At the vdW-DF-cx level, PdCd₃ (space group Pm3̄m) shows a ⟨vF⟩ of 12.06 10⁵ m/s.
According to DFT-LDA, B19 MgCd (remark: doubtful) has a ⟨vF⟩ of 9.299 10⁵ m/s.
At the DFT (PBE) level, TiRuNiGa (space group P4mm) (remark: doubtful) shows a ⟨vF⟩ of 3.601 10⁵ m/s.
Experiment gives CoFe (Pm-3m) an ordered moment of 2.8 μB (for Fe, ordered alloy, approximate, neutron diffraction and magnetization). At the DFT (PBEsol) level, CoFe (space group R3̄m) shows a ⟨vF⟩ of 2.908 10⁵ m/s and a maximum spin magnetic moment on a single atom of 2.466 μ_B.
At the LDA (VWN) level, YPb₃ (space group Pm3̄m) shows a ⟨vF⟩ of 5.715 10⁵ m/s.
At the DFT-LDA level, TiS2 (space group P-3m1) shows a ⟨vF⟩ of 3.593 10⁵ m/s.
At the DFT (PBE) level, PbSn (space group Pmma) (remark: doubtful) shows a ⟨vF⟩ of 6.075 10⁵ m/s.
At the DFT (PBE) level, NiAg₃ (space group Pm3̄m) shows a ⟨vF⟩ of 4.861 10⁵ m/s.
At the DFT (PBE) level, HfZrN2 (space group P-6m2) (remark: doubtful) shows a ⟨vF⟩ of 5.672 10⁵ m/s.
At the DFT (PBEsol) level, EuS (space group Fm3̄m) shows a ⟨vF⟩ of 1.577 10⁵ m/s and a maximum spin magnetic moment on a single atom of 6.530 μ_B.
At the DFT (PBEsol) level, L21 FeCo₂Ge shows a ⟨vF⟩ of 2.548 10⁵ m/s and a maximum spin magnetic moment on a single atom of 2.752 μ_B.
According to AM05, dhcp La (space group P6₃/mmc) (remark: doubtful) has a ⟨vF⟩ of 2.515 10⁵ m/s.
According to DFT (PBEsol), ZrTiN2 (space group P-6m2) (remark: doubtful) has a ⟨vF⟩ of 4.288 10⁵ m/s.
According to PBE+D4, CsCl-type LaZn (space group Pm3̄m) has a ⟨vF⟩ of 4.197 10⁵ m/s.
According to r2SCAN meta-GGA, GaAlSb₂ (space group Cm) (remark: doubtful) has a ⟨vF⟩ of 9.287 10⁵ m/s.
According to DFT (PBEsol), hcp Y (remark: doubtful) has a ⟨vF⟩ of 2.657 10⁵ m/s.